Calculated properties

Q: What does r2SCAN meta-GGA give for rocksalt ScN in Fm-3m, cubic ([111] axis strained by +4.5%, remaining dimensions unchanged)?
A: The lowest ω_opt(Γ) (< 0 if imaginary) is 253.1 cm⁻¹.

Task: estimate the RPA@r2SCAN result for NbOsP in F-43m, cubic.
Answer: E_form -0.36 eV/atom